First-principles data

InF (indium(I) fluoride) in Pnma was studied in r²SCAN+rVV10, where its small-sphere absorption in water over the 400–700 nm range equals 7.5 μm²/μm³ and its small-sphere absorption in water over the 700–1350 nm range equals 1.5 μm²/μm³.
RuTi2S4 in C2/m was studied in r²SCAN, where its small-sphere absorption in water over the 400–700 nm range equals 18 μm²/μm³ and its small-sphere absorption in water over the 700–1350 nm range equals 8.2 μm²/μm³.
RuCaAsF in P4/nmm was studied in r²SCAN, where its small-sphere absorption in water over the 400–700 nm range equals 15 μm²/μm³ and its small-sphere absorption in water over the 700–1350 nm range equals 3.9 μm²/μm³.
Within r²SCAN, AgPtSc2 in Fm-3m is found to have a small-sphere absorption in water over the 400–700 nm range of 26 μm²/μm³ and a small-sphere absorption in water over the 700–1350 nm range of 8.5 μm²/μm³.